Computed values

Calculations on calcium niobium oxide (Ca<sub>2</sub>NbO<sub>4</sub>) [Pbca] with r²SCANh yield a volume of 13.4 Å³ per atom.